Q: What does HSE06 give for Cs8SeSTe2 [P2/m]?
A: The mean distance from the Cs site to its first shell of neighbours is 4.033 Å.

Q: What does PBEsol give for Cs3NaAu2Sb2 [Pm]?
A: The mean distance from the Cs site to its first shell of neighbours is 4.016 Å.